Computed values

LAK on r²SCAN geometries gives a Ga atom (bonded to 5 O; 3.36 Å from the defect) at an O vacancy holding one H (charge +1; as H on metal; the missing O was bonded to 3 In; nearest metals In at 2.1 Å, In at 2.1 Å, In at 2.2 Å, Zn at 2.9 Å and Ga at 3.4 Å) in InGaZnO4 quenched into the amorphous state at 3 K ps⁻¹ (remark: such values missed their lab check; a learned potential made the glass) a ⁷¹Ga quadrupolar coupling constant C_Q of -21.4 MHz.